Calculated properties

Compound  Case  Method  Remark  Isotropic ¹⁹⁵Pt hyperfine coupling constant A_iso [MHz]
diamond cubic silicon  C-Pt pair (C(Si)–Pt(Si)), charge -1, spin 1/2, about Cs symmetry, nucleus: Pt with 1 C at 2.19 Å and 3 Si at 2.34 to 2.40 Å, part of the defect and with the most spin  DD-PBE0 on HSE06 geometries  transition-metal guests' couplings missed their lab check; much of the isotropic part may be the PAW potential's error; the orbital term is left out, and may be large  -199